Within HSE06 on r2SCAN geometries, an O atom (bonded to 3 Ga at 1.85 to 2.03 Å) in amorphous Ga2O3 (a-Ga2O3) (defect-free, melt-quenched sample 3) (remark: such values missed their lab check; a learned potential made the glass) is found to have a ¹⁷O QCC (C_Q) of 5.39 MHz.
Within LAK on r2SCAN geometries, an O atom (bonded to 2 In, 1 Ga and 1 Zn; 2.74 Å from the defect) at interstitial H (charge +1; as a hydroxyl; nearest metals Ga at 2.5 Å, In at 2.7 Å, In at 2.8 Å, Ga at 3.1 Å and In at 3.1 Å) in amorphous InGaZnO4 (a-InGaZnO4) (remark: such values missed their lab check; a learned potential made the glass) is found to have a ¹⁷O QCC (C_Q) of 1.89 MHz.